DFT results

Formula, Symmetry, Functional, Result
tetragonal MnSbO, "P4/nmm, #129", r2SCAN+rVV10, Fermi-level density of states g(EF) in the presence of SOC 0.27 per eV per atom
orthorhombic magnesium scandium gallium oxide (MgScGaO4), "Imma, #74", DFT (r2SCAN), rms displacement of Mg along the a axis at 298 K 0.067 Å; rms vibrational amplitude of Mg in the b direction at 298 K 0.073 Å; root-mean-square displacement of magnesium along the c axis at 298 K 0.068 Å; rms displacement of Sc along the a axis at 298 K 0.067 Å; rms vibrational amplitude of Sc in the b direction at 298 K 0.056 Å; root-mean-square displacement of scandium along the c axis at 298 K 0.063 Å